MgBeSn2P4 (I-4) | HSE06 | magnetization M: 0.00 Bohr magnetons per atom
KCo<sub>2</sub>N<sub>2</sub> (I4/mcm) | LDA | magnetization M: 0.00 Bohr magnetons per atom
Li6TlSn3 (P21/m) | r2SCAN | magnetization M: 0.00 Bohr magnetons per atom
Mn<sub>8</sub>Rh (I4/mmm) | r2SCAN | magnetization M: 0.00 Bohr magnetons per atom
Ti<sub>3</sub>ZnN (Pm-3m) | r2SCAN | magnetization M: 0.00 Bohr magnetons per atom
Ba2Bi (I4/mmm) | r2SCAN+rVV10 | magnetization M: 0.00 Bohr magnetons per atom
Tc<sub>12</sub>Fe<sub>17</sub> (I-43m) | r2SCAN | magnetization M: 1.19 Bohr magnetons per atom
ScHf<sub>2</sub>N<sub>3</sub> (C2/m) | r2SCAN+rVV10 | magnetization M: 0.00 Bohr magnetons per atom
Ba3B2S6 (C2/c) | r2SCAN | magnetization M: 0.00 Bohr magnetons per atom
TiZn2Ge (P4/mmm) | r2SCAN | magnetization M: 0.00 Bohr magnetons per atom
Ca<sub>4</sub>Bi<sub>6</sub>O<sub>13</sub> (Amm2) | r2SCAN | magnetization M: 0.00 Bohr magnetons per atom
MgIn<sub>2</sub>S<sub>4</sub> (Fd-3m) | r2SCAN | magnetization M: 0.00 Bohr magnetons per atom
Mg<sub>4</sub>Mo<sub>2</sub>O<sub>9</sub> (C2/c) | r2SCAN+U | magnetization M: 0.13 Bohr magnetons per atom
Mn<sub>8</sub>Co (I4/mmm) | r2SCAN | magnetization M: 0.00 Bohr magnetons per atom
In<sub>3</sub>Se<sub>4</sub> (R-3m) | PBEsol | magnetization M: 0.00 Bohr magnetons per atom
UNi4Pt (F-43m) | r2SCAN | magnetization M: 0.03 Bohr magnetons per atom